Calculated properties

With PW91, we obtain for As1 In2 P1 (P-4m2, #115) a relative total energy (R-3m phase taken as zero) of -216.4 meV atom⁻¹.